We ran DFT (r2SCAN) on dicesium telluride (Cs₂Te) (Fm3̄m) and found that its V/N is 60.1 Å³/atom. We ran PET-OMat-S (machine-learned potential) on lutetium dititanate (Lu₂Ti₂O₇) (C2/m) (+3% uniaxial strain along [001]) and found that its V/N is 14.5 Å³/atom. When Nb3VPt6Zn2 (I4mm) is calculated with DFT (r2SCAN), the V/N is 15.2 Å³/atom. When PbZnSnS₃ (P3m1) is calculated with DFT-PBEsol, the V/N is 21.7 Å³/atom.